When TiP [P63/mmc] is calculated with r2SCAN, the hyperbolic bandwidth is 0.00 eV and the ⟨ε2^inter⟩ (800–2500 nm) is 35.